{"formula": "Li₂BaTiO₄", "sg": "I4̄2m", "xc": "r²SCAN", "density ρ [g/cm^3]": 4.11, "decomposition energy (negative if stable) [meV/atom]": 29, "energy of cohesion [eV/atom]": 5.52}
{"formula": "PbBr2", "sg": "Pnnm", "xc": "optB86b-vdW", "density ρ [g/cm^3]": 5.58, "decomposition energy (negative if stable) [meV/atom]": 45, "experimental value": "PbBr2 (orthorhombic, Pnma): density = 6.69 g/cm³ (298 K)"}